Calculated properties

Task: estimate the r2SCAN+rVV10 result for AlN, layered hexagonal, buckling suppressed by constraint, cation-site dopants Mg (8.33%) and Hf (8.33%) (relaxed lattice parameters and positions (zero stress), one Al40Mg4Hf4N48 SQS, no configurational averaging).
Answer: mean Bader charge of Al 2.52 e, mean Bader charge of Mg 1.71 e, mean Bader charge of Hf 2.35 e and mean Bader charge of N -2.44 e

Q: What does r2SCAN+rVV10 give for w-Al0.75Sc0.25N with 8.33% As on the anion sublattice (relaxed lattice parameters and positions (zero stress), one Al36Sc12N44As4 SQS, no configurational averaging)?
A: The mean Bader charge of Al is 2.48 e, the mean Bader charge of Sc is 1.87 e, the mean Bader charge of N is -2.35 e and the mean Bader charge of As is -2.07 e.

Q: What does r2SCAN+rVV10 give for layered hexagonal Al0.67Sc0.33N doped with 12.5 cat% B, held flat (relaxed lattice parameters and positions (zero stress), one Al26Sc16B6N48 SQS, no configurational averaging)?
A: The mean Bader charge of Al is 2.51 e, the mean Bader charge of Sc is 1.88 e, the mean Bader charge of B is 2.21 e and the mean Bader charge of N is -2.26 e.

Task: estimate the r2SCAN+rVV10 result for AlN, layered hexagonal, buckling suppressed by constraint, cation-site dopants Zn (25%) and V (12.5%) (relaxed lattice parameters and positions (zero stress), one Al30Zn12V6N48 SQS, no configurational averaging).
Answer: mean Bader charge of Al 2.52 e, mean Bader charge of V 2.00 e, mean Bader charge of Zn 1.16 e and mean Bader charge of N -2.11 e